Calculations on heavily bismuth-doped 3C-SiC (F-43m) with 1.56% carbon-site substitution (7.6×10²⁰ cm⁻³) (neutral dopants in a periodic supercell, undoped r2SCAN lattice parameters, without SOC) with HSE06 on r2SCAN geometries (remark: not checked against measurements; the valence band edge is ill-defined) yield a mean energy of the Bi p level in the valence band (above the valence band edge) of -0.19 eV, a bottom of the Bi p level in the valence band (above the valence band edge) of -0.21 eV, a top of the Bi p level in the valence band (above the valence band edge) of -0.17 eV, a filling of the Bi p level in the valence band of 100 % and a share on Bi of the Bi p level in the valence band of 34 %.